Within HSE06 on r²SCAN geometries, a Ga atom (bonded to 4 O and 1 H; to 4 O without the defect; 1.97 Å from the defect) at interstitial H (charge -1; as H on metal; nearest metals Zn at 1.6 Å, Ga at 2.0 Å, Zn at 2.2 Å, Zn at 2.8 Å and Ga at 2.9 Å) in amorphous InGaZnO4 quenched at 3 K/ps (remark: such values missed their lab check; a learned potential made the glass; usually not the lowest form at this charge) is found to have a gallium-71 quadrupolar coupling C_Q of -15.4 MHz.

Within transition-state theory on r²SCAN+rVV10, tricarbonyl(trimethylenemethane)ruthenium adsorbed on a full inhibitor layer of (dimethylamino)trimethylsilane (bound by SiMe3(NMe2) + H* → SiC3H9* + C2H7N; 2.5 per nm²) on a-HfO2 slab with 6.7 surface OH per nm² (surface cell area 1.19 nm²) (remark: not checked against measurements; one patch of a glass that a learned potential made; with estimated vibrations) is found to have an Arrhenius activation energy of molecular desorption at 250 °C of 0.61 eV, a log10(A_des / s⁻¹) for molecular desorption at 250 °C of 17.6, a log10 of the molecular desorption rate constant in s⁻¹ at 150 °C of 10.3, a log10 of the molecular desorption rate constant in s⁻¹ at 250 °C of 11.7 and a log10 of the molecular desorption rate constant in s⁻¹ at 350 °C of 12.6.

Within HSE06 on r²SCAN geometries, an O atom (bonded to 3 Ga; 3.27 Å from the defect) at an O vacancy holding two H (charge +2; as one H on metal and a hydroxyl; the missing O was bonded to 4 Ga; nearest metals Ga at 1.8 Å, Ga at 2.0 Å, Ga at 2.2 Å, Ga at 2.2 Å and Ga at 3.3 Å) in amorphous In-Ga-O with In:Ga = 1:2 (remark: such values missed their lab check; a learned potential made the glass) is found to have a nuclear quadrupole coupling constant C_Q of ¹⁷O of 4.82 MHz.

Within DD-PBE0 on HSE06 geometries, an interstitial N atom (N_i) in GaAs (charge 0, spin 1/2, about C2v symmetry, nucleus: Ga with 4 As at 2.43 to 2.45 Å, 5.8 Å from the atom with the most spin, mean of 4 alike) (remark: the isotropic part lacks core polarization) is found to have a ⁶⁹Ga isotropic hyperfine coupling of 23.5 MHz and a ⁶⁹Ga anisotropic hyperfine parameter b (A∥ = a + 2b) of 2.67 MHz.

the decomposition of chemisorbed or physisorbed Hf(NH)Br2 to surface-bound HfNBr2 and H on Hf/N-terminated HfN(100) was studied in harmonic transition-state theory on RPBE//rev-vdW-DF2 (remark: the program warned about an electronic state; the barrier may be too low, as DFT didn't follow the whole path), where its base-10 logarithm of the forward reaction rate constant in s⁻¹ at 200 °C equals 2.7, its base-10 logarithm of the forward reaction rate constant in s⁻¹ at 300 °C equals 4.4, its base-10 logarithm of the forward reaction rate constant in s⁻¹ at 400 °C equals 5.6 and its log10 kb (s⁻¹ per site, unit coverages) at 300 °C equals 3.2.

Intact adsorbed EtSH on pristine ruthenium (0001) substrate (coverage 0.99 × 10¹⁴ cm⁻²) was studied in r²SCAN on r²SCAN+rVV10 geometries (remark: at best metastable, as a reacted form is lower), where its work function Φ of the adsorbate/substrate system equals 3.94 eV.

An interstitial F atom (F_i) in Si2ON2 [Cmc21] was studied in r2SCAN, where its F–Si nearest-neighbour bond length for charge -1 equals 1.76 Å.

Within DD-RSH-CAM, Ti on Ga's site in GaAl7N8 [Cm] (an ordered alloy) (remark: less sure for a partly filled d or f shell; this method missed its lab check) is found to have a (1+/0) thermodynamic transition level above the valence band edge of 3.87 eV, a (1+/0) thermodynamic transition level below the conduction band edge of 2.11 eV, a (0/1-) thermodynamic transition level above the valence band edge of 5.45 eV and a (0/1-) thermodynamic transition level below the conduction band edge of 0.53 eV.

Within r2SCAN, w-GaN:In with In at 16.7% of cation sites (film orientation (0001), +3% biaxial strain, Ga40In8N48 simulation cell, one quasi-random structure) (remark: not checked against measurements) is found to have a longitudinal acoustic velocity along c (open circuit) of 7.23 km s⁻¹.

F on O's site in a stack of amorphous SiO2 between Mo(110) electrodes with 1.8 more O per nm² (2-fold Si-coordinated site in a-SiO2, 9.1 Å from the electrode's outermost plane at interface 1, 8.9×10¹³ cm⁻²) was studied in LAK (remark: one site in one model; another charge is nearly as low), where its charge state of the defect when the electrode sets the Fermi level equals 0.00 e, its defect-induced gain in Bader electrons of the electrode equals -0.03 and its Bader partial charge of F equals -0.88 e.

an O vacancy with added F near the interface of amorphous HfO2 on monolayer WSe2 (at a depth of 2.0 Å in amorphous HfO2 from interface 1) was studied in HISS (remark: one site in one model; the defect moves or rebonds away from this site; includes a wider rearrangement of the stack; a lower structure may be missing; not checked against measurements), where its binding energy (positive if bound) relative to a free F atom (Fermi level at the VBM of monolayer WSe2) equals 5.42 eV, its binding energy (positive if bound) relative to a free F atom (Fermi level at mid-gap of monolayer WSe2) equals 6.32 eV and its binding energy (positive if bound) relative to a free F atom (Fermi level at the CBM of monolayer WSe2) equals 7.23 eV.

Within rev-vdW-DF2, an ordered monolayer of the sulfonic acid C12H26O3S (R-SO3H → RSO3* + ½ H2, R = dodecyl) on pristine (100) facet of Cu (packing density 5.26 molecules/nm², 2 per supercell) (remark: this kind of calculation missed its lab check) is found to have a ML thickness (top atom of uncoated substrate to top atom of film, leaving out H) of 16.3 Å.

Within PBEsol, brookite TiO2 with 2 Al for Ti and 2 Cl for O in 8 formula units (fully optimized lattice, most stable atomic arrangement found) (remark: the same calculation in r2SCAN+rVV10 missed its lab check; these methods wrongly put other TiO2 phases below rutile; the brookite cell's phonons weren't tested) is found to have a relative energy (rutile = 0) of -51.0 meV per formula unit.

An interstitial Au atom (Au_i) in AlAs was studied in HSE06 (remark: a lower state may be missing; spin-orbit coupling matters here, and is left out; less sure for a partly filled d or f shell; a charge may not be stable; this method missed its lab check), where its (1+/0) thermodynamic transition level above the valence band edge equals 1.64 eV, its (1+/0) thermodynamic transition level below the conduction band edge equals 0.45 eV, its (0/1-) thermodynamic transition level above the valence band edge equals 1.74 eV and its (0/1-) thermodynamic transition level below the conduction band edge equals 0.35 eV.

Within CCSD(T)//ωB97X-D3(BJ), the dissociative attachment process e + CHFBr2 → H⁻ + CFBr2 in the gas phase (remark: not checked against measurements) is found to have a thermodynamic threshold (T = 0 K) of 3.39 eV.

Within r2SCAN, Ce-doped monoclinic Hf0.5Zr0.5O2 (P21/c) with 12.5% of cation sites substituted (no applied stress, one SQS realization with cell contents Hf14Zr14Ce4O64) (remark: not checked against measurements) is found to have an energy relative to the polar orthorhombic Pca2_1 phase of -28.4 meV per formula unit.

Within RPBE ΔSCF on r²SCAN+rVV10 geometries, an O atom (in C6H15O3Si; bonded to C and Si) of reacted Si(OEt)4 (split into C6H15O3Si (on W) and C2H5O (on W)) on pristine tungsten (110) substrate (coverage 0.88 × 10¹⁴ cm⁻²) (remark: its lab check passed, but had no case like this; other products may be lower) is found to have a BE(O 1s) relative to the Fermi edge with single-line experimental calibration of 531.86 eV.

An interstitial C atom adjacent to an interstitial O atom (C_i–O_i) in Si (charge +1, spin 1/2, about Cs symmetry, nucleus: Si with 4 Si at 2.33 to 2.36 Å, 5.15 Å from the atom with the most spin, mean of 2 alike) was studied in PBEsol on HSE06 geometries (remark: sensitive to the k-mesh; the isotropic part lacks core polarization), where its isotropic hyperfine constant a(²⁹Si) equals -7.78 MHz and its silicon-29 dipolar hyperfine coupling constant (A∥ − A_iso)/2 equals -1.58 MHz.

Within optB88-vdW//r²SCAN+rVV10, the reaction C4H12NSi* + H2O → C4H13NOSi + H* at a full inhibitor layer of bis(dimethylamino)dimethylsilane (bound by SiMe2(NMe2)2 + H* → SiC4H12N* + C2H7N; 2.3 per nm²) on hydroxylated monoclinic ZrO2 (-111) surface with a bridging OH density of 4.5 nm⁻² (surface cell area 1.33 nm²) (remark: r2SCAN+rVV10 missed its lab check on layers' densities and losses) is found to have a ΔE_rxn (separated reactants → adsorbed products) of 0.10 eV, an E(separated products) − E(separated reactants) of 1.29 eV, a reaction energy from the separated reactants to the separated products, with the surface annealed of 1.13 eV and an energy required to desorb the gaseous product of 1.19 eV.

the Σ33 (554)[1-10] symmetric tilt grain boundary in bcc Mo was studied in LAK + Landauer transport (remark: the same calculation in r2SCAN missed its lab check), where its resistance-area product equals 0.872 fΩ m², its R̄ equals 50.3 % and its Landauer conductance per unit cross-sectional area equals 0.5765 ×10¹⁵ S/m².

Within r2SCAN, polar orthorhombic (Pca21) ZrO2 with La on 6.25% of the cation sites and Ta on 6.25% of the cation sites (film orientation (001), +2% biaxial strain, Zr28La2Ta2O64 simulation cell, one quasi-random structure) (remark: not checked against measurements) is found to have a mean static relative permittivity at constant strain of 32.2, an out-of-plane static dielectric constant at fixed strain of 35.6, a mean electronic dielectric constant of 4.99, a clamped static relative permittivity along a (long axis) of 23.2, a static dielectric tensor component ε22 at constant strain of 37.8 and an εcc(0) at fixed strain, c being the polar axis of 35.6.

A Ge atom (in GeH2; bonded to 2 H, and to Co and Si of the surface) of reacted GeH4 (split into GeH2 (on Co and Si) and 2 × H (on Si)) on CoSi2(111) without adsorbates, its outer trilayer consisting of one Co plane between two Si planes (coverage 0.91 × 10¹⁴ cm⁻²) was studied in PBEsol ΔSCF on r²SCAN+rVV10 geometries (remark: not checked against measurements; a 3p hole stands in for the 3d one; other products may be lower), where its Ge 3d5/2 BE shift from Ge with 4 bonded H neighbors in GeH4 vapor (WF of the adsorbate-free surface added) equals -2.01 eV.

Within r²SCAN+rVV10, the reaction GaCl3(TMEDA)* + 3 H* (on O) → Ga vacancy holding 3 H + GaCl3(TMEDA)(g) (TMEDA = tetramethylethylenediamine) at a top Ga atom (originally bonded to 3 O) on adsorbate-free β-Ga2O3(010) (1.37 nm² supercell) (remark: not checked against measurements; a state may be metastable; the surface is metastable, as it has a lower form) is found to have an energy change on desorption of the etch product of 3.02 eV.

Within LAK + defect scattering theory, Y on Ta's site in Ta [Im-3m] is found to have a residual resistivity per atomic percent in the dilute limit of 5.11 μΩ cm per at.%.